Compound	Space group	System	Functional	Electron affinity [eV]
SrPtO3	R-3	(11-20) surface, 5.5 Å film	DFT-HSE06	4.39
Cd3ZnS2Te2	P3m1	(11-20) surface, 10.7 Å film	DFT-r2SCAN	3.92
NbO$_2$I	Pnma	two-dimensional structure, 2-layer slab	DFT (LDA)	4.99
InGa4N2As3	R3m	(11-20) surface, 3.7 Å film	DFT-PBEsol	3.69
GaB$_2$P$_2$Sb	P3m1	(11$\bar{2}$0) surface plane, film thickness 9.0 Å	DFT (LDA)	4.82
MgCdTe$_2$	Cm	(010) surface plane, film thickness 11.4 Å	DFT-r2SCAN	3.44
Tl$_4$ZrSe$_4$	C2/m	two-dimensional structure, 1-layer-thick film	rev-vdW-DF2	3.51
KCaSbI$_6$	P312	(11$\bar{2}$0) surface plane, film thickness 11.8 Å	AM05	4.09
Sc2InN3	C2/c	(010) surface, 14.4 Å film	HISS	3.14
SiTe	Cmc21	sheet, 2 layers	rVV10	4.31
AlTiTaO6	P42nm	(100) surface, 4.6 Å film	AM05	4.47
FeP$_4$	-	(110)-oriented film, ~9 Å thick, outermost P replaced by As	HSE12	3.80